DFT results

The reaction N-H* + ZrCl4 → N-ZrCl3* + HCl (first ligand exchange) on α-cristobalite SiO2(101) functionalized with 4.9 NH2 groups per square nanometer (in-plane supercell area of 1.63 nm²) was studied in HSE06-D3(BJ)//r2SCAN+rVV10 with a ωB97M-V cluster correction (remark: r2SCAN+rVV10 missed its lab check on barriers; the surface is metastable, as it has a lower form), where its forward barrier from the adsorbed state equals 1.27 eV, its barrier height measured from the separated reactants equals -0.60 eV, its Ea,rev (from adsorbed products) equals 0.18 eV and its maximum rise in energy from any state to a later one on the full reaction and desorption profile equals 1.35 eV.